First-principles data

PET-MAD-S 1.6 (machine-learned potential) run on hexagonal Sr2ZnHg2Al (space group P-6m2, #187) finished: volume = 27.1 Å³/atom
PBEsol run on monoclinic Ti3Si2Ge4 (space group C2, #5) finished: volume = 14.9 Å³/atom
MACE-MPA-0 (machine-learned potential) run on AlGeO3 (space group P-31m) finished: volume = 12.2 Å³/atom
r²SCAN+D3(BJ) run on monoclinic Ta2CrS6 (space group C2/m, #12) finished: volume = 19.7 Å³/atom